Calculated properties

Q: What does DFT (r2SCAN) give for monoclinic Pt₄SrBa₈ (space group C2/m)?
A: The formation energy per atom is -0.65 eV/atom.

Q: What does DFT (r2SCAN) give for tetragonal CeK₂RbF₈ (space group I4̄m2)?
A: The formation energy per atom is -3.18 eV/atom.

Q: What does DFT (r2SCAN) give for hexagonal TaAgS₂ (space group P6₃/mmc)?
A: The formation energy per atom is -0.90 eV/atom.

Task: estimate the r2SCAN+rVV10 result for hexagonal LaS (space group P6₃/mmc).
Answer: formation energy per atom -2.40 eV/atom
Experimentally, LaS (Fm-3m) has a formation enthalpy of -2.363 eV/atom (298 K).